Computed values

hexagonal close-packed Na | PET-OMAD-S (machine-learned potential) | shear modulus (Hill average): 2.74 GPa | Young's modulus (Hill average): 7.39 GPa | elastic constant C11: 11.84 GPa | elastic constant C12: 8.22 GPa | elastic constant C13: 4.11 GPa | elastic constant C33: 15.82 GPa; vs expt.: Na (bcc, Im-3m): shear modulus 2.53 GPa (298 K), Young's modulus 6.8 GPa (298 K)
Pt₅Ti (space group Cmmm) | PBEsol | energy of formation: -0.63 eV/atom